DFT results

r2SCAN meta-GGA run on Ba3Sr6Ir [Cmcm], Mössbauer signal from 193Ir nuclei finished: isomeric shift of iridium referred to Ir metal = 2.87 mm/s
r2SCAN meta-GGA run on MnRh2Ir5 [I4/mmm] finished: imaginary part of the interband dielectric function at 0.5 eV = 209, imaginary part of the interband dielectric function at 0.75 eV = 134, imaginary part of the interband dielectric function at 1 eV = 83, imaginary part of the interband dielectric function at 1.25 eV = 57, imaginary part of the interband dielectric function at 1.5 eV = 48, imaginary part of the interband dielectric function at 2 eV = 39
r2SCAN meta-GGA run on Ta2IrPd6 [C2/m] finished: mean imaginary dielectric constant ε₂ due to interband transitions at wavelengths of 800 to 2500 nm = 46
r2SCAN meta-GGA run on CaYSe2F [P4/nmm] finished: volume = 22.8 Å3/atom
r2SCAN meta-GGA run on WFe4Pt [F-43m] finished: enthalpy of formation = 0.00 eV/atom
r2SCAN meta-GGA run on Nb6GeSb [Pm-3] finished: CIE 1976 lightness = 80, redness (a*) = 0.00, yellowness (b*) = 1, C*ab = 1
r2SCAN meta-GGA run on LaFeP2 [P4/nmm] finished: highest spin moment in any atom-centred sphere = 2.39 μB
r²SCAN+rVV10 shifted to the HSE06 gap run on C10H9AgF3N3O3S [P-1] finished: index of refraction at 46° to the a-axis for a wavelength of 589 nm = 1.53, principal refractive index at 589 nm (39° from b) = 1.74, index of refraction at 45° to the a-axis for a wavelength of 589 nm = 1.76
r2SCAN meta-GGA run on Nb2Mn [I4/mmm] (remark: metallic, and in good metals electrons carry most of the heat) finished: Pugh's ratio B/G = 2.77, longitudinal sound velocity = 6.02 km/s, transverse sound velocity = 2.97 km/s, average speed of sound = 3.33 km/s, characteristic Debye temperature Θ = 397 K, κ_min = 1.1 W/(m K)
r2SCAN meta-GGA run on ZrVSn [I4/mmm] finished: product of resistivity and electron mean free path along the least favourable axis = 92.9 ×10⁻¹⁶ Ω m²
r²SCAN+rVV10 run on Rb2LiGaBi2 [Ibam] finished: modulus of the lithium nuclear quadrupole coupling e²Qq/h = 0.065 MHz, highest nuclear quadrupole resonance frequency of lithium = 0.037 MHz, electric field gradient (EFG) Vzz at gallium nuclei = 1.30 ×10²¹ V/m², EFG asymmetry (Ga) = 0.23, modulus of the gallium nuclear quadrupole coupling e²Qq/h = 5.38 MHz, highest nuclear quadrupole resonance frequency of gallium = 2.71 MHz
r2SCAN meta-GGA run on WNi8Ir2 [P-1] finished: average QTAIM charge of W = 0.84 e, average QTAIM charge of Ni = -0.01 e, average QTAIM charge of Ir = -0.38 e